Simulation summary

At the r2SCAN level, Ta-doped anatase TiO2 (I41/amd) with 6.25% of the Ti sites substituted (1.8×10²¹ cm⁻³) (neutral dopants in a periodic supercell, lattice constants fixed at the undoped r2SCAN values, -42m site symmetry) (remark: not checked against measurements) shows a mean nearest-neighbor distance of Ta of 1.967 Å, a shortest nearest-neighbor distance of Ta of 1.946 Å, a longest nearest-neighbor distance of Ta of 2.010 Å, a displacement of Ta from the lattice site of 0.00 Å and a mean nearest-neighbor distance of the replaced atom in the undoped host of 1.951 Å.